Calculations on the transfer of one oxygen atom from CH₂C(O)CHCCH* to the surface, leaving CH₂CCHCCH*, on Al/Ir-terminated IrAl(110) at an initial coverage of 11.7 Al* per nm² (periodic surface cell of 1.02 square nanometres) with r2SCAN+rVV10//rev-vdW-DF2 (remark: the same calculation in rev-vdW-DF2 missed its lab check on clean surfaces' barriers) yield a ΔETS relative to the clean surface (gas-phase reference for both) of -0.68 eV.

Calculations on bond cleavage in CH₃OH* to yield CH₂OH* and H* on Ir(211) with an acetylacetonate adlayer of 1.6 ligands nm⁻² (1.82 nm² cell, acac: acetylacetonate) with rev-vdW-DF2 (remark: this method missed its lab check on clean surfaces' barriers; the layer has a lower arrangement that the search missed; the layer rearranges into a higher form than its reference, and a lower one may exist; the search may have missed a lower arrangement of the layer; the clean surface's cell may differ in width) yield a ΔETS relative to the clean surface (gas-phase reference for both) of 0.02 eV.

With rev-vdW-DF2, we obtain for the reaction chd* → cyclo[CH2CHCHCHCHCH]* + H* on Ru(0001) precovered with 1.3 cod per nm² (1.59 nm² cell, chd: 1,3-cyclohexadiene, cod: 1,5-cyclooctadiene) (remark: this method missed its lab check on clean surfaces' barriers; the clean surface's cell may differ in width; the top lies below the separated reactants or products) a ΔETS relative to the clean surface (gas-phase reference for both) of 0.40 eV.

With optB88-vdW//rev-vdW-DF2, we obtain for the transfer of one chlorine atom from Si₂Cl₆* to the surface, leaving SiCl₂SiCl₃*, on Co/Si-terminated CoSi(100) at an initial coverage of 20.5 Co* per nm² (periodic surface cell of 1.17 square nanometres) (remark: the same calculation in rev-vdW-DF2 missed its lab check on clean surfaces' barriers; it binds differently on the clean surface; further bonds break past the saddle) a ΔETS relative to the clean surface (gas-phase reference for both) of 0.81 eV.

Calculations on H₂O* → OH* + H* on Rh(111) at a MeCp precoverage of 1.9 nm⁻² (periodic surface cell of 1.57 square nanometres) with rev-vdW-DF2 (remark: this method missed its lab check on clean surfaces' barriers; it binds differently on the clean surface; the clean surface's cell may differ in width) yield a ΔETS relative to the clean surface (gas-phase reference for both) of -0.08 eV.

With rev-vdW-DF2, we obtain for the surface reaction Si₃H₈(ad) → SiH₃SiHSiH₃(ad) + H(ad) on the Si termination of C54-TiSi₂(111) in the presence of 15.4 preadsorbed F atoms per nm² (periodic surface cell of 1.36 square nanometres) (remark: this method missed its lab check on clean surfaces' barriers; the layer has a lower arrangement that the search missed; the surface itself rearranges; counts from the reactant's rearranged layer; the top may be too high, as its layer is in a higher form than the reactant's; may include a further rebuilding of the surface; it binds differently on the clean surface; the clean surface's value is doubtful) a ΔETS relative to the clean surface (gas-phase reference for both) of 2.85 eV.

With r2SCAN+rVV10//rev-vdW-DF2, we obtain for *HCOOH → *HCOO + *H on Mo(321) predosed with iodine to 5.4 atoms nm⁻² (periodic surface cell of 1.11 square nanometres) (remark: the same calculation in rev-vdW-DF2 missed its lab check on clean surfaces' barriers) a ΔETS relative to the clean surface (gas-phase reference for both) of 1.02 eV.

Calculations on the reaction Al(CH3)2Cl* → Al(CH3)Cl* + CH3* on Al-terminated γ-TiAl(110) precovered with 8.8 CH3 per nm² (periodic surface cell of 1.37 square nanometres) with optB88-vdW//rev-vdW-DF2 (remark: the same calculation in rev-vdW-DF2 missed its lab check on clean surfaces' barriers; the layer has a lower arrangement that the search missed; the barrier may be too high, as the path starts above the reactants' lowest state; the saddle has no imaginary mode on a rigid slab; the surface itself rearranges; counts from the reactant's rearranged layer; the top may be too high, as its layer is in a higher form than the reactant's; the search may have missed a lower arrangement of the layer; may include a further rebuilding of the surface; the layer is metastable; DFT didn't follow the whole path; it binds differently on the clean surface) yield a ΔETS relative to the clean surface (gas-phase reference for both) of 1.39 eV.